Calculated properties

Calculations on the carbon–boron complex (CN–BSi) in beta-Si3N4 (charge +1, spin 1/2, on the N site with 3 Si at a mean 1.73 Å, about C1 symmetry, nucleus: Si with 4 N at 1.70 to 1.90 Å, 2.71 Å from the atom with the most spin) with DFT-HSE06 (remark: the isotropic part lacks core polarization) yield a smallest-magnitude principal value of the ²⁹Si hyperfine tensor of -9.80 MHz, an intermediate-magnitude principal value of the ²⁹Si hyperfine tensor of -10.5 MHz and a largest-magnitude principal component of A(²⁹Si) of -12.2 MHz.
Calculations on PH2* → PH* + H* on Co(0001) with r2SCAN+rVV10//rev-vdW-DF2 (remark: the same calculation in rev-vdW-DF2 missed its lab check; the saddle is mainly another motion than the bond's breaking) yield an activation energy from the adsorbed reactant of 0.12 eV.
Calculations on gaseous GaCl3(PH3) (name: trichloro(phosphine)gallium) with r2SCAN-D4//ωB97X-D3(BJ) (remark: not checked against measurements; DFT may falsely share the charge between the ion's pieces) yield an IP_ad (cation is a complex of weakly interacting fragments) of 9.61 eV.
Calculations on the Σ5 (310)[001] symmetric tilt grain boundary in bcc W with r2SCAN + Landauer transport (remark: this method missed its lab check; may not be converged) yield an AR of 1.13 fΩ m², an average reflection probability R of 49.6 % and a Landauer conductance per unit area of 0.4388 ×10¹⁵ S/m².
With DFT-r2SCAN, we obtain for an In atom (bonded to 5 O; 2.65 Å from the defect) at an O vacancy holding two H (charge 0; as two H on metals; the missing O was bonded to 1 Ga and 2 Zn; nearest metals Ga at 1.8 Å, Zn at 2.0 Å, Zn at 2.8 Å, In at 2.9 Å and Ga at 3.7 Å) in InGaZnO4 (amorphous, low density, 4.75 g/cm³) (remark: such values missed their lab check, which had only other elements; a learned potential made the glass) a ¹¹⁵In NQCC (C_Q) of -155 MHz and an asymmetry parameter η of the electric field gradient tensor of 0.86.
Calculations on N on Ga's site in wurtzite GaN (P63mc) (net spin 0 μB at charge 0 and 1 μB at charge -1, in a metastable form at charge 0) with DD-r2SCAN (remark: such values missed their lab check) yield a vertical emission energy for radiative electron capture at charge state 0 of 0.66 eV, a vertical defect-to-conduction-band transition energy, initial charge -1 of 2.31 eV, a vertical optical emission energy, defect to valence band, charge -1 before capture of 1.38 eV and a vertical photoionization energy for hole emission from charge state 0 of 3.03 eV.
Calculations on an O vacancy near the interface of an amorphous Al2O3 layer on a WSe2 monolayer (1.7 Å into the amorphous Al2O3 from interface 1, total charge +1, reaction: H in the O vacancy → the vacancy + H on a nearby anion) with r2SCAN+rVV10 (remark: one path at one site in one model; may include a change elsewhere in the stack; only H's modes are counted; not checked against measurements) yield a ΔE_ZPE‡ (forward, H) of -0.090 eV, a ΔE_ZPE‡ (forward, D) of -0.063 eV, a zero-point shift of the backward barrier, protium of -0.175 eV, a ZPVE correction to the reverse reaction barrier with D of -0.124 eV, a ZPE(final state) − ZPE(initial state), H isotope of 0.085 eV and a ZPE correction to the reaction energy (D) of 0.060 eV.
With r2SCAN+rVV10, we obtain for the reaction Si-O + H2O → Si-OH + H-O of one molecule with one Si-O bond in Si2N2O (amorphous) (single typical site: bond length 1.61 Å, Si under attack with 3 O and 1 N neighbors, departing O with 2 Si neighbors and a bond angle of 122°) (remark: this method missed its lab check on reaction energies; a learned potential made the glass; other bonds change too; the attacked bond doesn't fully break) a Δ_rG at 25 °C and gas partial pressures of 1 bar each of 2.02 eV, a Δ_rG at 400 °C and gas partial pressures of 1 bar each of 2.66 eV and a Δ_rG at 900 °C and gas partial pressures of 1 bar each of 3.45 eV.
Calculations on the reaction Si-F + HF → Si-F + HF of one molecule with one Si-F bond in amorphous fluorinated silicon oxide (SiOF) with 7 at.% fluorine (simulation cell Si36F8O68) (for a single site chosen for its low-energy product, bond length 1.59 Å, the Si under attack bound to 1 F and 3 O and the departing F to 1 Si) with PBE0-D3(BJ) on r2SCAN+rVV10 geometries (remark: barely checked against measurements; the glass is a bond-switching model; probably about 0.2 eV too low, to judge by coupled cluster on molecules) yield a transition-state energy relative to the gas-phase molecule and pristine glass of 1.36 eV and a barrier height from the molecule's lowest-energy configuration adjacent to the bond of 1.69 eV.
Calculations on the etch step *NbOF + *F → NbOF2(g) (the Nb is an adatom, and takes F from the terrace) on Nb(110) with 7.3 F per nm² on its terrace (1.23 nm² cell) with r2SCAN+rVV10 (remark: not checked against measurements; the open-shell product is less sure) yield a ΔE_rxn (to separated products) of 4.59 eV and an E_des(product) of 4.05 eV.
Calculations on a Zn atom (bonded to 4 O at 1.92 to 1.99 Å) in amorphous In-Ga-Zn oxide (In:Ga:Zn = 1:1:4) (defect-free, quenched sample 4) with LAK on r2SCAN geometries (remark: such values missed their lab check; a learned potential made the glass) yield a ⁶⁷Zn NMR quadrupolar coupling parameter C_Q of -19.4 MHz.
Calculations on the reaction [C4H4N]* + MoCl5 → Cl* + [C4H4N]MoCl4* at a full inhibitor layer of pyrrole (bound by pyrrole → C4H4N* + ½ H2; 4.6 per nm²) on bare (110) face of molybdenum (simulation cell cross-section 1.54 nm²) with r2SCAN+rVV10 (remark: not checked against measurements; an unconfirmed saddle) yield an E_TS relative to the separated reactants of -0.84 eV.